DFT results

| Formula | Symmetry | System | Theory | Result |
|---|---|---|---|---|
| SrHfO3 | Pnma | S substituting for O (site 1 of 2), 1 in 24 | HSE06 | cell parameter a 5.784 Å; lattice constant b 8.422 Å; cell parameter along the c axis 5.773 Å; average nearest-neighbor distance at the 2-coordinate dopant site 2.431 Å; change in cell volume per atom 3.012 % |
| Sr$_3$Ir$_4$Sn$_4$ | I$\bar{4}$2m | neutral Ir-on-Sn antisite, 33-atom supercell | PBEsol | N(E) within ~0.4 eV of E$_F$ 0.460 states/eV per atom |
| TaNi$_6$Cu$_5$ | P2/m | (001)-oriented surface, film thickness 12.2 Å | HSEsol | computed bandgap 0.0 eV |
| Ga$_3$Al$_3$NAs$_5$ | Pm | neutral N-on-Ga antisite (site 1 of 3), 24-atom supercell, referenced to the pure elements | r²SCAN+D3(BJ) | defect formation enthalpy ΔH$_f$ 4.2 eV |
| N$_2$SI$_2$ | P2$_1$/c | atomically thin sheet, 2L | rev-vdW-DF2 | ionization energy 5.6 eV |
| Ti3TaSn2 | P-3m1 | - | HSE06 | N(E) within ~0.2 eV of E$_F$ 0.538 states/eV per atom |
| BaCu$_3$InS$_4$ | Ama2 | Ga-for-In substitution, substituted fraction x = 1/4 | r2SCAN | substitution energy -0.2 eV |
| ordered Cd$_{0.2}$Hg$_{0.4}$Zn$_{0.4}$Te | I$\bar{4}$m2 | (100)-oriented surface, film thickness 4.5 Å | PBEsol | surface energy γ 0.2 J/m2 |